| compound | symmetry | system | functional | remark | result |
|---|---|---|---|---|---|
| LaTi2Si4 | I4/mmm | - | DFT (r2SCAN) | - | density of states within about 0.2 eV of the Fermi level 0.407 states/eV per atom |
| Rb2AsAgCl6 | Fm-3m | - | hybrid DFT (HSE06) | - | calculated band gap 2.16 eV |
| Mg6Tl2N | Fm-3m | - | rev-vdW-DF2 | - | energy of formation -0.26 eV/atom |
| Cr3Si-type Nb3Pt | - | - | hybrid DFT (HSE06) | - | density of states within about 0.2 eV of the Fermi level 1.032 states/eV per atom |
| L21 MgSnNi2 | - | - | DFT (LDA) | - | energy of formation -0.33 eV/atom |
| Hf3Si5 | P-62m | - | hybrid DFT (HSE06) | - | volume 16.3 Å³/atom |
| AuAgCl6 | R-3 | (0001) in-plane biaxial strain of -0.5% | N12 | - | volume 24.9 Å³/atom |
| PtAg5 | P2/m | - | DFT (r2SCAN) | - | lattice constant a 4.089 Å; lattice constant b 4.080 Å; lattice constant c 6.388 Å; density 12.08 g/cm³; mean distance to the nearest neighbour 2.854 Å; mean distance from Pt to its 12 nearest neighbours 2.867 Å |
| Cs2PoI6 | I4/m | - | r2SCAN+D3(BJ)-ATM | - | calculated smallest direct gap 2.132 eV |
| ordered BaSe0.25Te0.75 | Pmmm | - | hybrid DFT (HSE06) | - | energy of formation -2.10 eV/atom |
| orthorhombic LaGaO3 | Pnma | - | DFT (r2SCAN) | without LO-TO splitting | top optical phonon 708 cm-1 |
| BeTa | Cmcm | - | DFT (r2SCAN) | - | calculated band gap 0.00 eV |
| YV2Ga2 | I4/mmm | at 5 GPa | DFT (r2SCAN) | - | volume 16.8 Å³/atom |
| scandium(III) telluride (Sc2Te3) | C2/c | at a pressure of 4 GPa | PET-OMAD-S (machine-learned potential) | - | lowest optical phonon at the zone centre (negative if imaginary) 41.03 cm⁻¹ |
| LiY2RuO6 | P21/c | - | SOGGA | not the ground state; doubtful: the gap is so narrow that the bands may be inverted | mean electron mass 1.67 m_e |
| BaLaAu2Sn2 | P-3m1 | uniaxially strained by +1% along [0001] | DFT (r2SCAN) | - | density of states within about 0.2 eV of the Fermi level 0.635 states/eV per atom; energy relative to the unstrained cell 0.490 meV/atom; uniaxial stress, positive in tension 0.357 GPa |